Simulation summary

With r²SCAN+rVV10, we obtain for LiUI₆ (#162) a cell volume per atom of 39.9 Å^3/atom.
With DFT (r2SCAN), we obtain for CaRh₂Si₂ (#139) a ΔH_f of -1.05 eV/atom.
With r²SCAN+rVV10, we obtain for Fr₂KInSb₂ (#72) an occupied Sb 5s band center relative to the valence band maximum of -8.10 eV, a n(Sb 5p) per atom summed over filled states of 4.2 and an occupied Sb 5p band center relative to the valence band maximum of -1.06 eV.
With r²SCAN+SOC, we obtain for Rb₂ScInBr₆ (#148) a VB spin splitting of 0.00 meV, a valence-band spin-splitting coefficient α of 0.00 eV Å, a spin splitting of the conduction band of 0.00 meV and a conduction band spin splitting parameter α_c of 0.00 eV Å.
Calculations on Ca₅MnN₅ (#57) with hybrid DFT (HSE06) yield a calculated energy gap of 2.21 eV.
With DFT (r2SCAN), we obtain for CeZnGeH (#156) a n(Ce 5d) per atom summed over filled states of 2.2, an occupied Ce 5d band center relative to the valence band maximum of -3.07 eV, a n(Ce 4f) per atom summed over filled states of 1.2, an occupied Ce 4f band center relative to the valence band maximum of -0.24 eV, a n(Zn 3d) per atom summed over filled states of 9.9 and an occupied Zn 3d band center relative to the valence band maximum of -7.75 eV.
With r²SCAN+rVV10, we obtain for CaZrBi2 (R-3m) an elastic tensor component C11 of 94.0 GPa, an elastic tensor component C12 of 28.8 GPa, an elastic tensor component C13 of 42.5 GPa, an elastic tensor component C33 of 82.1 GPa, an elastic tensor component C44 of 45.7 GPa and an elastic tensor component C14 of 19.6 GPa.
With DFT (r2SCAN), we obtain for YPt₉Sn₂ (#123) a ρλ along the worst axis of 24.3 ×10⁻¹⁶ Ω m².